| Compound | Symmetry | Functional | Result |
|---|---|---|---|
| Mg5ZnGa6 | Immm | r²SCAN | interband ε2 at 0.5 eV 72; interband ε2 at 0.75 eV 29; interband ε2 at 1 eV 39; interband ε2 at 1.25 eV 35; interband ε2 at 1.5 eV 19; interband ε2 at 2 eV 23 |
| Zn₃Rh₄Ge | I4/mmm | r²SCAN | interband ε2 at 3 eV 12; interband ε2 at 5 eV 4.7 |